Computed values

| Formula | Case | Method | Remark | k$_{ion}$ (Maxwellian electrons, k$_{BT}$ = 2 eV) [m³/s] | k$_{ion}$ (Maxwellian electrons, k$_{BT}$ = 3 eV) [m³/s] | k$_{ion}$ (Maxwellian electrons, k$_{BT}$ = 5 eV) [m³/s] | k$_{ion}$ (Maxwellian electrons, k$_{BT}$ = 10 eV) [m³/s] |
|---|---|---|---|---|---|---|---|
| gaseous POF2 | name: difluorooxophosphorus | binary-encounter-Bethe (BEB) theory on Hartree-Fock orbitals with an ωB97M-V threshold | not checked against measurements | 2.8e-17 | 3.3e-16 | 3.1e-15 | 2.3e-14 |
| gaseous VCp | name: (cyclopentadienyl)vanadium | binary-encounter-Bethe (BEB) theory on Hartree-Fock orbitals with an ωB97M-V threshold | not checked against measurements; Hartree-Fock's electronic state may differ from DFT's | 2.9e-15 | 1.1e-14 | 3.9e-14 | 1.4e-13 |
| gaseous Ir(PH3) | name: (phosphine)iridium | binary-encounter-Bethe (BEB) theory on Hartree-Fock orbitals with an ωB97M-V threshold | not checked against measurements; Hartree-Fock's electronic state may differ from DFT's | 9.7e-16 | 5.5e-15 | 2.6e-14 | 1.1e-13 |
| gaseous MoI5 | name: molybdenum pentaiodide | binary-encounter-Bethe (BEB) theory on Hartree-Fock orbitals with an ωB97M-V threshold | not checked against measurements; Hartree-Fock's electronic state may differ from DFT's | 1.6e-15 | 1.1e-14 | 6.2e-14 | 2.6e-13 |
| gaseous ScCl3(OMe2) | name: trichloro(dimethyl ether)scandium | binary-encounter-Bethe (BEB) theory on Hartree-Fock orbitals with an ωB97M-V threshold | not checked against measurements; Hartree-Fock's electronic state may differ from DFT's | 2.9e-16 | 2.9e-15 | 2.2e-14 | 1.2e-13 |
| gaseous VO(OiPr)3 | name: triisopropoxooxovanadium | binary-encounter-Bethe (BEB) theory on Hartree-Fock orbitals with an ωB97M-V threshold | not checked against measurements; Hartree-Fock's electronic state may differ from DFT's | 3.1e-16 | 3.4e-15 | 2.8e-14 | 1.8e-13 |
| gaseous Rh(CO)4 | name: tetracarbonylrhodium | binary-encounter-Bethe (BEB) theory on Hartree-Fock orbitals with an ωB97M-V threshold | not checked against measurements; Hartree-Fock's electronic state may differ from DFT's | 4.1e-16 | 2.6e-15 | 1.5e-14 | 8.3e-14 |
| gaseous HfMe4 | name: tetramethylhafnium | binary-encounter-Bethe (BEB) theory on Hartree-Fock orbitals with an ωB97M-V threshold | not checked against measurements; Hartree-Fock's electronic state may differ from DFT's | 5.7e-16 | 4.3e-15 | 2.6e-14 | 1.3e-13 |
| gaseous Ti(NH2)(NMe2) | name: amido(dimethylamido)titanium | binary-encounter-Bethe (BEB) theory on Hartree-Fock orbitals with an ωB97M-V threshold | not checked against measurements; Hartree-Fock's electronic state may differ from DFT's; a structure keeps a stray imaginary mode | 1.1e-15 | 5.4e-15 | 2.6e-14 | 1.1e-13 |
| gaseous FeBr(CO) | name: bromo(carbonyl)iron | binary-encounter-Bethe (BEB) theory on Hartree-Fock orbitals with an ωB97M-V threshold | not checked against measurements; Hartree-Fock's electronic state may differ from DFT's | 2.8e-16 | 2.2e-15 | 1.4e-14 | 6.7e-14 |
| gaseous WSF4 | name: tetrafluorosulfidotungsten | binary-encounter-Bethe (BEB) theory on Hartree-Fock orbitals with an ωB97M-V threshold | not checked against measurements; Hartree-Fock's electronic state may differ from DFT's | 9.1e-17 | 9.4e-16 | 7.7e-15 | 5e-14 |
| gaseous WOCl4(NHMe2) | name: tetrachloro(dimethylamine)oxotungsten | binary-encounter-Bethe (BEB) theory on Hartree-Fock orbitals with an ωB97M-V threshold | not checked against measurements; Hartree-Fock's electronic state may differ from DFT's | 2.7e-16 | 3e-15 | 2.4e-14 | 1.5e-13 |
| gaseous Ir(acac)(C2H4) | name: (acetylacetonato)(ethylene)iridium | binary-encounter-Bethe (BEB) theory on Hartree-Fock orbitals with an ωB97M-V threshold | not checked against measurements; Hartree-Fock's electronic state may differ from DFT's | 1.3e-15 | 7.7e-15 | 4e-14 | 1.9e-13 |
| gaseous N(OH) | name: hydroxonitrogen | binary-encounter-Bethe (BEB) theory on Hartree-Fock orbitals with an ωB97M-V threshold | not checked against measurements | 3.5e-17 | 3.3e-16 | 2.6e-15 | 1.7e-14 |
| gaseous InMe(NEt2) | name: (diethylamido)(methyl)indium | binary-encounter-Bethe (BEB) theory on Hartree-Fock orbitals with an ωB97M-V threshold | not checked against measurements | 9.5e-16 | 5.6e-15 | 3e-14 | 1.4e-13 |
| gaseous RhO2 | name: rhodium dioxide | binary-encounter-Bethe (BEB) theory on Hartree-Fock orbitals with an ωB97M-V threshold | not checked against measurements; its ionization threshold is unsure; Hartree-Fock's electronic state may differ from DFT's | 8.4e-17 | 8.2e-16 | 6.4e-15 | 3.8e-14 |